ZrO2 in space group Pca2₁ (No. 29), (111) film at 0% biaxial strain, lowest unconstrained path found for polarization reversal in 32 formula units by DFT (r2SCAN) (remark: not checked against measurements) => ΔEsw (switching barrier) 41.0 meV per formula unit
reaction Al(CH3CH(CH2)CH3)3Cl* + Cu* → Al(CH3CH(CH2)CH3)2Cl* + Cu(CH3CH(CH2)CH3)* on Al-terminated θ-CuAl2(001) by RPBE//rev-vdW-DF2 (remark: this method puts whole depositions too far uphill; the surface itself rearranges) => reaction energy for separately adsorbed reactants and products -0.51 eV
In3S4 (#227), r2SCAN structure by PBEsol + Boltzmann transport with a constant mean free path (remark: not checked against measurements) => relative resistivity change in a transverse magnetic field (orbital effect, averaged over three axes, B times mean free path of 100 T nm) 0.26 %, relative resistivity change in a transverse magnetic field (orbital effect, averaged over three axes, B times mean free path of 1000 T nm) 12 %, three-axis-averaged longitudinal orbital magnetoresistance at Bλ = 100 T·nm 0.26 %, three-axis-averaged longitudinal orbital magnetoresistance at Bλ = 1000 T·nm 9.6 %
clean (110) surface of molybdenum, reaction Mo(NtBu)2(NMe2)2 → Mo(NtBu)2(NMe2)* + NMe2* (Mo(NtBu)2(NMe2)2 = bis(tert-butylimido)bis(dimethylamido)molybdenum) at a full inhibitor layer of 3-hexyne (bound by hexyne → C6H9* + ½ H2; 3.3 per nm²), less one molecule per cell,, 1.54 nm² cell, gas at 10 Pa by transition-state theory on optB88-vdW//r2SCAN+rVV10 (remark: not checked against measurements; from a constrained structure, not a true saddle; with estimated vibrations) => Arrhenius activation energy of the reaction from the adsorbed state at 250 °C 3.06 eV, lg(k/s⁻¹) for the reaction starting from the adsorbed state, 250 °C -21.0, base-10 logarithm of the reactive sticking coefficient, 250 °C -30.5